Calculated properties

At the r²SCAN+SOC level, La substituting for Sc (site 1 of 5) in Sc12TiAl3 in P4/mmm (1 in 24) shows a density of states within about 0.4 eV of the Fermi level of 1.241 states/eV per atom.
According to BEEF-vdW, a substitutional Cu dopant (12-fold site) in elemental chromium in Pm-3n (site fraction 1/32) has a density of states within about 0.4 eV of the Fermi level of 0.905 states/eV per atom.
According to MVS, Ti2SiN in P63/mmc has a density of states within about 0.4 eV of the Fermi level of 0.399 states/eV per atom.
According to DFT-LDA, an Au dopant on a Ti site in L12 Pt<sub>3</sub>Ti (site fraction 1/8) (remark: doubtful) has a density of states within about 0.4 eV of the Fermi level of 0.487 states/eV per atom.
According to r2SCAN meta-GGA, a Mn dopant on a Cu site in CuNiRu<sub>2</sub> in P4/mmm (site fraction 1/9) has a density of states within about 0.4 eV of the Fermi level of 1.147 states/eV per atom, a spin polarisation near the Fermi level of 4.69 % and a largest spin moment on one atom of 3.488 μB.
At the HSE06 hybrid DFT level, a Fe dopant on a Sn site in SnTi<sub>2</sub> in P6<sub>3</sub>/mmc (site fraction 1/12) shows a density of states within about 0.4 eV of the Fermi level of 0.626 states/eV per atom.
According to MVS, a Bi dopant on a Mn site in Mn<sub>2</sub>LaSiN in Cmcm (site fraction 1/12) (remark: not the ground state) has a density of states within about 0.4 eV of the Fermi level of 0.631 states/eV per atom, a spin polarisation near the Fermi level of 0.78 %, a net spin moment of the cell of 27.15 μB and a largest spin moment on one atom of 3.480 μB.
At the DFT-LDA level, Ga<sub>2</sub>Fe<sub>12</sub>SiGe in I4/mmm shows a density of states within about 0.4 eV of the Fermi level of 0.977 states/eV per atom, a spin polarisation near the Fermi level of -8.20 % and a largest spin moment on one atom of 2.499 μB.
At the optB88-vdW level, a neutral In vacancy in PdIn2 in I4/mcm (24-atom cell) shows a density of states within about 0.4 eV of the Fermi level of 0.402 states/eV per atom.
At the optB88-vdW level, Mo substituting for W (site 1 of 2) in TaW4N5 in Cm (1 in 12) shows a density of states within about 0.4 eV of the Fermi level of 0.469 states/eV per atom.
At the rev-vdW-DF2 level, Bi substituting for Ti (site 2 of 2) in TaTi2SnSe8 in P3m1 (16.7% Bi) shows a density of states within about 0.4 eV of the Fermi level of 0.366 states/eV per atom.
According to rev-vdW-DF2, an Au dopant on a Zn site (next to 4 Ca and 4 Sr) in Zn<sub>2</sub>Ca<sub>3</sub>Sr in P4mm (site fraction 1/8) has a density of states within about 0.4 eV of the Fermi level of 0.857 states/eV per atom.